Calculated properties

Task: estimate the rev-vdW-DF2 result for AsAl3B2N6 (space group P3m1) (at 6 GPa) (remark: doubtful).
Answer: mean density of states in a window of roughly ±0.4 eV centred on EF 0.206 states/eV per atom

Task: estimate the PW91+SOC result for Ga3Al3N5As (space group Cm) (+2% biaxial strain in the (001) plane).
Answer: mean density of states in a window of roughly ±0.4 eV centred on EF 0.042 states/eV per atom